Calculations on an O atom (of a hydroxyl; neighbours Ga at 1.97 Å (which has 5 O), In at 2.22 Å (6 O), In at 2.48 Å (6 O); H at 0.978 Å; 0.98 Å from the defect) at an O vacancy holding two H (charge +2; as one H on metal and a hydroxyl; the missing O was bonded to 2 In and 2 Zn; nearest metals Zn at 1.7 Å, Zn at 1.9 Å, In at 2.9 Å, In at 3.4 Å and Ga at 3.5 Å) in amorphous InGaZnO4 (cooled at 270 K/ps) with HSE06 on r²SCAN geometries (remark: such values missed their lab check; a learned potential made the glass; includes a lasting rearrangement of the glass) yield a ¹⁷O C_Q of -5.57 MHz and an EFG asymmetry parameter η of 0.34.